Calculated properties

Compound & Symmetry & System & Theory & Remark & Result \\
\hline
(100)-oriented triclinic CsGeTaS$_5$ surface & P-1, no. 2 & 13.2 Å slab & HSE12 & doubtful: it includes the strain energy of another functional's geometry & surface energy γ 0.20 J/m2 \\
Sb2S2Te & R3m & sheet, 2 layers & HSE06+D3(BJ) & doubtful & E$_{vac}$ − E$_{CBM}$ 3.96 eV \\
triclinic SnSi$_3$S$_4$Te$_4$ & P1, no. 1 & - & LAK & - & theoretical bandgap 1.69 eV \\
Zr3CoNi2Al3 & P-62m & - & DFT-PBEsol & - & lowest optical-branch frequency at the BZ center (negative for an imaginary mode) 135.9 cm⁻¹ \\
monoclinic HfZrSnS$_2$Te$_3$Se & Cm, no. 8 & - & HSE06+D3(BJ) & - & mean density of states in a window of roughly ±0.4 eV centred on E$_F$ 0.182 states/eV per atom; ΔE$_{mix}$ vs. P1 HfZr$_2$S$_2$Te$_3$Se and P1 HfSn$_2$S$_2$Te$_3$Se -10.74 meV per atom \\
hexagonal YNiZn$_4$ & P-6m2, no. 187 & Ga-for-Zn substitution (Ga$_{\mathrm{Zn}}$) (8-fold site), 8.33% Ga-doped & DFT-r2SCAN & - & mean density of states in a window of roughly ±0.4 eV centred on E$_F$ 0.472 states/eV per atom \\
orthorhombic TaMoS$_3$Se & Pmc2$_1$, no. 26 & two-dimensional structure, 1L & r2SCAN+D3(BJ) & - & mean NN distance 2.443 Å; geometric thickness (center to center of the outermost atoms) 3.246 Å; a-axis length 3.295 Å; b-axis lattice constant 5.712 Å \\
(001)-oriented filled beta-Mn-type Mo$_3$Pt$_2$N surface & - & 8.5 Å slab & DFT-PBEsol & - & surface energy γ 3.05 J/m2 \\
WSSe & Pnma & - & DFT-r2SCAN & doubtful: it includes the strain energy of another functional's geometry & E$_f$ -0.77 eV per atom \\
(101)-oriented tetragonal YPdAs$_2$ surface & P4/nmm, no. 129 & 11.1 Å slab & r2SCAN+D3(BJ) & - & electron work function 4.61 eV \\
monoclinic SnPb$_2$Se$_4$ & Cm, no. 8 & - & rVV10 & - & average distance d$_{avg}$ from Sn to the 6 nearest atoms 3.023 Å; average distance d$_{avg}$ from Pb to the 6 nearest atoms 3.098 Å \\
trigonal Sr$_2$Ca$_4$La & P3m1, no. 156 & neutral Ca vacancy (V$_{\mathrm{Ca}}$) (next to 6 Ca and 6 Sr), 28-atom host supercell, chemical potentials taken from the elemental phases & DFT-r2SCAN & - & defect formation energy 1.23 eV \\
rhombohedral Y$_2$GaTe & R-3m, no. 166 & Lu-for-Y substitution (Lu$_{\mathrm{Y}}$), on 1 of 14 sublattice sites & OFR2 & - & mean density of states in a window of roughly ±0.4 eV centred on E$_F$ 0.473 states/eV per atom \\
rhombohedral TaIr$_3$ & R-3m, no. 166 & - & HSEsol & - & mean density of states in a window of roughly ±0.4 eV centred on E$_F$ 0.284 states/eV per atom \\
(10-10)-oriented trigonal Ti$_5$V$_7$ surface & P-3m1, no. 164 & 4.3 Å slab & MEAM (force field) & - & surface energy γ 2.72 J/m2 \\
trigonal Na$_6$OTe$_2$ & P-3m1, no. 164 & neutral O self-interstitial (O$_{\mathrm{i}}$), simulation box of 27 atoms & AK13 & - & theoretical widest band gap in the vicinity of the Fermi level 2.274 eV; theoretical HOMO-LUMO gap 2.274 eV \\